Calculated properties

| compound | space group | system | functional | result | measured |
|---|---|---|---|---|---|
| tetragonal Zr2MoAu intermetallic | P4/mmm | - | r²SCAN | theoretical density 10.28 g/cc; energy relative to the most stable decomposition products 0 meV atom⁻¹; total density of states (TDOS) at E_F 0.78 per eV per atom | - |
| orthorhombic GeOsS | Pmn21 | - | GGA-PBEsol | theoretical density 10.36 g/cc | - |
| hexagonal Na2Ba intermetallic | P6222 | - | r²SCAN | theoretical density 2.07 g/cc; energy relative to the most stable decomposition products 82 meV atom⁻¹; atomisation energy per atom 1.34 eV per atom; total density of states (TDOS) at E_F 0.90 per eV per atom | - |
| orthorhombic Zr3Sn intermetallic | Cmcm | - | r²SCAN | theoretical density 7.29 g/cc; atomisation energy per atom 5.48 eV per atom; total density of states (TDOS) at E_F 0.69 per eV per atom | - |
| orthorhombic germanium monosulfide | Cmc21 | - | r2SCAN+rVV10 | theoretical density 4.23 g/cc; energy relative to the most stable decomposition products 101 meV atom⁻¹; atomisation energy per atom 3.77 eV per atom | GeS (Pnma): cohesive energy 715 kJ/mol (heats of formation); GeS (amorphous): density 3.31 g/cm³ (red-brown form, specific gravity) |
| trigonal zinc carbide (ZnC5) | P-3m1 | - | r2SCAN+rVV10 | theoretical density 3.45 g/cc; energy relative to the most stable decomposition products 29 meV atom⁻¹; atomisation energy per atom 6.68 eV per atom; total density of states (TDOS) at E_F 0.06 per eV per atom | - |
| BaCuP | P63/mmc | - | r²SCAN | theoretical density 5.50 g/cc; energy relative to the most stable decomposition products -59 meV atom⁻¹; atomisation energy per atom 3.99 eV per atom; total density of states (TDOS) at E_F 0.11 per eV per atom | - |
| YCu | Pm-3m | - | r²SCAN | theoretical density 6.10 g/cc; energy relative to the most stable decomposition products 21 meV atom⁻¹; atomisation energy per atom 4.23 eV per atom; total density of states (TDOS) at E_F 0.53 per eV per atom | - |
| LiAlH4 | P21/c | - | r2SCAN+rVV10 | theoretical density 1.25 g/cc; energy relative to the most stable decomposition products -8 meV atom⁻¹; atomisation energy per atom 2.69 eV per atom | LiAlH4 (monoclinic, P21/c): density 0.917 g/cm³ |
| hexagonal strontium palladium phosphide (SrPdP) | P-6m2 | - | GGA-PBEsol | theoretical density 5.82 g/cc; total density of states (TDOS) at E_F 0.48 per eV per atom | - |
| Na3BaSrN | P-3m1 | - | r²SCAN | theoretical density 2.39 g/cc; energy relative to the most stable decomposition products 3 meV atom⁻¹; atomisation energy per atom 2.29 eV per atom; total density of states (TDOS) at E_F 0.38 per eV per atom | - |
| BaGeSe3 | P21 | no spin | r2SCAN+rVV10 | theoretical density 5.02 g/cc; atomisation energy per atom 4.07 eV per atom | BaGeSe3 (orthorhombic): density 4.93 g/cm³ (calculated from lattice parameters) |
| monoclinic potassium tetrasilicate | C2 | - | r²SCAN | theoretical density 2.31 g/cc; energy relative to the most stable decomposition products 22 meV atom⁻¹; atomisation energy per atom 5.90 eV per atom | K2Si4O9 (amorphous): density 2.387 g/cm³ |
| rhombohedral indium tantalum oxide (InTaO3) | R-3 | - | r²SCAN | theoretical density 6.48 g/cc; atomisation energy per atom 6.20 eV per atom | - |
| tetragonal palladium aluminum iodide (Pd5AlI2) | I4/mmm | - | r2SCAN+rVV10 | theoretical density 8.29 g/cc; energy relative to the most stable decomposition products 9 meV atom⁻¹; atomisation energy per atom 4.02 eV per atom; total density of states (TDOS) at E_F 0.33 per eV per atom | density 8.405 g/cm³ (single crystal, X-ray density, X-ray diffraction) |
| tetragonal strontium zinc bismuth antimonide (SrZnBiSb) | I4/mmm | - | r2SCAN+rVV10 | theoretical density 7.06 g/cc; energy relative to the most stable decomposition products 3 meV atom⁻¹; atomisation energy per atom 2.88 eV per atom; total density of states (TDOS) at E_F 0.13 per eV per atom | - |
| Ti2Os | P-3m1 | - | r²SCAN | theoretical density 10.35 g/cc; atomisation energy per atom 6.39 eV per atom; total density of states (TDOS) at E_F 0.469 per eV per atom | - |
| IrBe2B2 | P4/nmm | - | r²SCAN | theoretical density 8.69 g/cc; energy relative to the most stable decomposition products 579 meV atom⁻¹; atomisation energy per atom 5.22 eV per atom; total density of states (TDOS) at E_F 0.33 per eV per atom | - |
| triclinic ordered In0.5Ga1.5Se3 | P1 | - | r²SCAN | theoretical density 5.02 g/cc; energy relative to the most stable decomposition products 11 meV atom⁻¹; atomisation energy per atom 3.30 eV per atom | - |
| orthorhombic CuLa2RbS3Te | Cmcm | - | r²SCAN | theoretical density 4.62 g/cc; energy relative to the most stable decomposition products 15 meV atom⁻¹; atomisation energy per atom 4.78 eV per atom | - |
| tetragonal lutetium tantalate | I41/amd | - | r²SCAN | theoretical density 8.26 g/cc; atomisation energy per atom 7.31 eV per atom | LuTaO4 (phase not stated): density 9.75 g/cm³ |
| tetragonal barium magnesium copper germanide (BaMg2Cu4Ge2) | P4/mmm | - | GGA-PBEsol | theoretical density 6.13 g/cc; total density of states (TDOS) at E_F 0.30 per eV per atom | - |
| rhombohedral BaCaIN | R-3m | - | r2SCAN+rVV10 | theoretical density 4.99 g/cc; energy relative to the most stable decomposition products 82 meV atom⁻¹; atomisation energy per atom 4.00 eV per atom | - |
| rhombohedral AuSb8Te | R-3m | - | r²SCAN | theoretical density 7.59 g/cc; energy relative to the most stable decomposition products 74 meV atom⁻¹; atomisation energy per atom 2.57 eV per atom; total density of states (TDOS) at E_F 0.56 per eV per atom | - |
| tetragonal lithium silver gallium sulfide (LiAgGa2S4) | I-4 | - | r²SCAN | theoretical density 3.82 g/cc; energy relative to the most stable decomposition products -1 meV atom⁻¹; atomisation energy per atom 3.66 eV per atom | - |
| chalcopyrite copper gallium telluride | I-42d | - | r2SCAN+rVV10 | theoretical density 5.99 g/cc; energy relative to the most stable decomposition products -33 meV atom⁻¹; atomisation energy per atom 3.36 eV per atom | density 5.99 g/cm³ (chalcopyrite), cohesive energy 3.239 eV per atom (heat of atomization) |
| orthorhombic potassium titanium sulfide (K2TiS3) | Imm2 | - | r2SCAN+rVV10 | theoretical density 2.47 g/cc; energy relative to the most stable decomposition products 74 meV atom⁻¹; atomisation energy per atom 4.19 eV per atom | - |
| monoclinic silver carbonate | - | - | r2SCAN+D4 | theoretical density 6.25 g/cc; energy relative to the most stable decomposition products -87 meV atom⁻¹ | density 6.077 g/cm³ (given as specific gravity) |
| cubic zinc cyanide | P-43m | - | r²SCAN | theoretical density 1.91 g/cc; energy relative to the most stable decomposition products 284 meV atom⁻¹; atomisation energy per atom 5.09 eV per atom | density 1.852 g/cm³ (C3, cubic) |
| orthorhombic strontium selenite | Pnma | - | r²SCAN | theoretical density 4.28 g/cc; atomisation energy per atom 4.57 eV per atom | - |
| C15 Au2Na | - | - | r²SCAN | theoretical density 11.48 g/cc; energy relative to the most stable decomposition products -66 meV atom⁻¹; atomisation energy per atom 3.02 eV per atom; total density of states (TDOS) at E_F 0.26 per eV per atom | - |
| YAuPb | F-43m | - | GGA-PBE | theoretical density 10.19 g/cc; energy relative to the most stable decomposition products -66 meV atom⁻¹; atomisation energy per atom 4.09 eV per atom; total density of states (TDOS) at E_F 0.07 per eV per atom | - |